DFT results

## wurtzite zinc selenide (P63mc, hexagonal), Zn(2p3/2) photoemission peak
HSE06 results
binding energy from the valence band top: 1018.24 eV

## Li4Ta3NbO12 (lithium tantalum niobium oxide) (R3, rhombohedral), Nb(3d5/2) photoemission peak
HSE06 results
binding energy from the valence band top: 202.88 eV

## Bi2In4S9 (bismuth indium sulfide) (P21/m, monoclinic), Bi(4f) photoemission peak, reference: bismuth, in space group 166
r²SCAN results
binding energy from the valence band top: 157.37 eV
binding energy shift: 0.37 eV
initial state part of the shift: -0.22 eV
screening part of the shift: 0.59 eV

## ordered Sc0.25Al0.75N (Cm, monoclinic), N(1s) photoemission peak, reference: TiN, in space group 225
r²SCAN results
binding energy from the valence band top: 394.47 eV
binding energy shift: -2.70 eV
initial state part of the shift: -3.96 eV
screening part of the shift: 1.26 eV

## K6CoSe4 (potassium cobalt selenide) (P63mc, hexagonal), Se(3d) photoemission peak, reference: 2H-NbSe2, in space group 194
r²SCAN results
binding energy from the valence band top: 52.81 eV
binding energy shift: -0.29 eV
initial state part of the shift: -1.33 eV
screening part of the shift: 1.04 eV

## ordered In0.25Ga0.75Sb (P-43m, cubic), In(3d) photoemission peak, reference: indium, in space group 139
r²SCAN results
binding energy from the valence band top: 444.09 eV
binding energy shift: 0.19 eV
initial state part of the shift: -0.15 eV
screening part of the shift: 0.35 eV

## cubic GeTe (Fm-3m), Te 3d core level, reference: NiTe2, in space group 164
r²SCAN results
binding energy from the valence band top: 572.77 eV
binding energy shift: 0.15 eV
initial state part of the shift: -0.22 eV
screening part of the shift: 0.37 eV

## BaYCuSe3 (barium yttrium copper selenide) (Cmcm, orthorhombic), Y(3d5/2) photoemission peak
HSE06 results
binding energy from the valence band top: 155.59 eV

## cinnabar-type mercury selenide, Se(3d5/2) photoemission peak
HSE06 results
binding energy from the valence band top: 52.55 eV

## hexagonal GaInO3, Ga(2p) photoemission peak, reference: gallium, in space group 64
r²SCAN results
binding energy from the valence band top: 1115.40 eV
binding energy shift: -1.00 eV
initial state part of the shift: -3.11 eV
screening part of the shift: 2.11 eV

## Cu2ZnSiS4 (Pc), S 2p core level, reference: 2H-TaS2, in space group 194
r²SCAN results
binding energy from the valence band top: 162.34 eV
binding energy shift: 1.53 eV
initial state part of the shift: 0.79 eV
screening part of the shift: 0.74 eV

## rock-salt barium oxide, O(1s) photoemission peak
HSE06 results
binding energy from the valence band top: 525.76 eV

## BaCuP2O7 (P-1), P 2p core level, reference: CoP, in space group 62
r²SCAN results
binding energy from the valence band top: 131.50 eV
binding energy shift: 2.00 eV
initial state part of the shift: -0.61 eV
screening part of the shift: 2.61 eV

## ordered GeSe0.75S0.25 (P-1, triclinic), Se(3d5/2) photoemission peak
HSE06 results
binding energy from the valence band top: 53.07 eV

## rhombohedral copper scandium oxide, O(1s) photoemission peak
HSE06 results
binding energy from the valence band top: 528.30 eV

## Ga3CuP2Se2 (P-4m2, tetragonal), Ga(2p) photoemission peak, reference: gallium, in space group 64
r²SCAN results
binding energy from the valence band top: 1117.41 eV
binding energy shift: 1.01 eV
initial state part of the shift: 0.33 eV
screening part of the shift: 0.69 eV

## CdI2-type hafnium disulfide, Hf(4f7/2) photoemission peak
HSE06 results
binding energy from the valence band top: 15.15 eV

## nickel orthovanadate (Ni3V2O8) (Cmce, orthorhombic), V(2p3/2) photoemission peak
HSE06 results
binding energy from the valence band top: 514.11 eV

## SrAg2V4O12 (P4/nbm), Ag 3d core level, reference: silver, in space group 225
r²SCAN results
binding energy from the valence band top: 366.21 eV
binding energy shift: -2.09 eV
initial state part of the shift: -3.40 eV
screening part of the shift: 1.31 eV

## CaAl12O19 (P63/mmc), Al 2p core level, reference: aluminium, in space group 225
r²SCAN results
binding energy from the valence band top: 72.56 eV
binding energy shift: -0.14 eV
initial state part of the shift: -2.65 eV
screening part of the shift: 2.51 eV

## Ru2AuO3F6 (Cm, monoclinic), Ru(3d5/2) photoemission peak
HSE06 results
binding energy from the valence band top: 280.68 eV

## Bi3CuO6 (P2/m), O 1s core level, reference: IrO2, in space group 136
r²SCAN results
binding energy from the valence band top: 528.05 eV
binding energy shift: -1.95 eV
initial state part of the shift: -2.37 eV
screening part of the shift: 0.43 eV

## α-antimony telluride, Sb(3d5/2) photoemission peak
HSE06 results
binding energy from the valence band top: 526.16 eV

## calcium hexafluorotitanate (CaTiF6) (Fm-3m, cubic), Ca(2p) photoemission peak, reference: calcium, in space group 225
r²SCAN results
binding energy from the valence band top: 343.29 eV
binding energy shift: -2.91 eV
initial state part of the shift: -6.93 eV
screening part of the shift: 4.01 eV

## ordered Hg0.5Cd0.5O (C2/m, monoclinic), Hg(4f) photoemission peak, reference: mercury, in space group 166
r²SCAN results
binding energy from the valence band top: 100.09 eV
binding energy shift: 0.19 eV
initial state part of the shift: -0.71 eV
screening part of the shift: 0.90 eV

## AgCdInS3 (silver cadmium indium sulfide) (Cm, monoclinic), Cd(3d5/2) photoemission peak
HSE06 results
binding energy from the valence band top: 402.09 eV

## marcasite-type RuAs2 (Pnnm), As 3d5/2 core level
HSE06 results
binding energy from the valence band top: 40.21 eV

## type-II clathrate germanium, Ge(3d5/2) photoemission peak
HSE06 results
binding energy from the valence band top: 27.89 eV

## chalcopyrite zinc tin phosphide, P(2p3/2) photoemission peak
HSE06 results
binding energy from the valence band top: 128.08 eV

## lanthanum oxytelluride (La2O2Te) (I4/mmm, tetragonal), O(1s) photoemission peak, reference: IrO2, in space group 136
r²SCAN results
binding energy from the valence band top: 528.98 eV
binding energy shift: -1.02 eV
initial state part of the shift: -2.12 eV
screening part of the shift: 1.10 eV

## Ni4Nb2O9 (nickel niobium oxide) (Pbcn, orthorhombic), Ni(2p3/2) photoemission peak
HSE06 results
binding energy from the valence band top: 851.36 eV

## orthorhombic indium vanadate, In(3d5/2) photoemission peak
HSE06 results
binding energy from the valence band top: 439.18 eV